Computed values

When SiO2 (space group P6222) is calculated with BKS (force field), the energy relative to the Pccn phase is -17.52 meV per atom.